## Ge2AsTe4 (C2/m)
r2SCAN+rVV10 results
NN Ge–Te separation: 2.81 Å
NN As–Te separation: 2.88 Å